DFT results

compound & case & method & remark & thermochemical threshold energy at 0 K [eV] \\
\hline
gas-phase electron-impact dissociative ionization e + ReBr2 → ReBr⁺ + Br + 2e & - & ωB97M-V//ωB97X-D3(BJ) & not checked against measurements & 11.65 \\
gas-phase ion-pair formation e⁻ + MeNO2 → NO2⁻ + CH3⁺ + e⁻ & parent molecule: nitromethane & B2GP-PLYP-D3(BJ)//ωB97X-D3(BJ) & not checked against measurements & 10.07 \\